DFT results

LiCO₂ [P2₁/c]
functional: rev-vdW-DF2
remark: doubtful
average electron effective mass: 2.59 m_e

Sr₃MnV₂O₉ [P1]
functional: PBE+U
lattice constant a: 5.573 angstrom
b-axis length: 5.609 angstrom
unit-cell parameter c: 7.758 angstrom

LiVF3 [R-3]
functional: MS2
remark: doubtful: it includes the strain energy of another functional's geometry
formation enthalpy: -2.73 eV per atom

YGaAlN₃ [P2₁]
functional: DFT-PBE
lattice constant a: 5.855 angstrom
b-axis length: 5.224 angstrom
unit-cell parameter c: 5.907 angstrom
density: 4.816 g/cm^3
mean nearest-neighbour distance: 1.971 angstrom
interaxial angle β in the conventional cell: 119.7 °